First-principles data

An H atom (of a hydroxyl; nearest O at 0.974 and 1.95 Å; its O has In at 2.12 Å (which has 6 O), In at 2.22 Å (5 O)) at interstitial H (charge -1; as a hydroxyl; nearest metals In at 2.4 Å, In at 2.5 Å, Zn at 2.6 Å, Zn at 2.8 Å and Ga at 3.1 Å) in low-density non-crystalline InGaZnO4 (mass density 5.24 g/cm³) was studied in LAK on r2SCAN geometries (remark: such values missed their lab check, which had only other elements; a learned potential made the glass; metals trap two of the electrons, and in HSE06 such forms are almost never as stable as charge +1; includes a lasting rearrangement of the glass), where its ²H quadrupole coupling constant C_Q equals 0.269 MHz and its η_Q equals 0.09.